Simulation summary

Calculations on V3WSi2C6 (P3m1) (P3m1 order with 17% unlike pairs) with MACE-MPA-0 (machine-learned potential) yield an energy relative to the P3m1 order with 0% unlike pairs of -28.74 meV/atom.